Calculated properties

HSE06-D3(BJ)//r2SCAN+rVV10 gives the reaction NH2(g) + H* → NH3(g) (abstraction by a radical) at a surface N atom on hydrogen-covered AlN(000-1) (θ(H) = 3/4 of atop sites, 1.00 nm² surface cell) (remark: its k-points omit Γ, so the gap may be too wide) an energy of the slab's lowest unoccupied state relative to the vacuum level after reaction and removal of any gas-phase product of -3.44 eV.
r2SCAN+rVV10 predicts that the etch step (*Ge)2(*GeH)Si(OH) + H2O(g) + H2O(g) → (*Ge)2Si(OH)2 + *GeH2 + H2O(g) (H2O breaking the Si-Ge dimer bond, with a second H2O as the proton's relay) on dimer-reconstructed (100) face of Si0.5Ge0.5 with OH bound to each dimer's silicon atom and H to its germanium partner, alternating sides along the row (reacting Si: initial d(Si-O) = 1.66 Å, d(Si-Ge) = 2.39, 2.39, 2.46 Å, 2.46 Å bond broken, 1.22 nm² supercell) (remark: its k-points omit Γ, so the gap may be too wide; one random arrangement of the alloy) has a slab LUMO energy vs. vacuum after reaction, with any gas-phase product removed of -3.42 eV.